Calculated properties

Crystal & Space group & Case & Theory & Remark & Result \\
\hline
Co5W & Cmmm & ε_biax = +2.4% in the (001) plane & EAM (force field) & doubtful: it relaxed to a cell whose proportions differ from the given one's by over 8% & E(ε) − E(0) 3.556 meV per atom; mean in-plane stress σ∥ (positive = tensile) 1.045 GPa \\
Al2Si4Se11 & P-1 & - & SevenNet-l3i5+D3(BJ) (machine-learned potential) & - & atomic volume 26.6 A^3/atom \\
GaMnInCl6 & P312 & ferromagnetic (10-10) planes stacked antiferromagnetically & PBEsol & - & calculated VBM–CBM gap 1.48 eV \\
InCuAg & I4/mmm & - & PBEsol+D3(BJ) & - & heat of formation 0.07 eV atom⁻¹ \\
TaNi4Al5 & P4/mmm & +0.5% biaxial strain in the (001) plane & HSE06 & - & electronic density of states near the Fermi level (within about 0.2 eV) 0.232 states/eV per atom \\
AlFe5 & C2/m & FM state & HSE06 & - & net magnetic moment μ 2.27 μ_B/atom \\
VAg3Sc3Te8 & R-3m & - & PET-OMat-S (machine-learned potential) & - & compression modulus 44 GPa \\
MgHf2N & R-3m & started as R-3m & MACE-MPA-0 (machine-learned potential) & - & heat of formation -0.87 eV atom⁻¹ \\
CaTaNbRu3 & I4/mmm & - & PBEsol & - & electronic density of states near the Fermi level (within about 0.4 eV) 0.587 states/eV per atom \\
Ba2RuFeS6 & Fm-3m & - & PBEsol & - & mass density 5.077 g/cm3; average nearest-neighbour interatomic distance 2.520 Å; a-axis length 9.346 Å; avg. NN distance at the S site (2 neighbors) 2.336 Å \\
AgRb2F5 & P4/mmm & - & r2SCAN & - & atomic volume 19.5 A^3/atom \\
OsKCsO4 & I-4 & - & PBEsol & - & GH 3.91 GPa; Young's modulus E in the Hill approximation 10.85 GPa; C11 27.41 GPa; C12 11.90 GPa; C13 11.55 GPa \\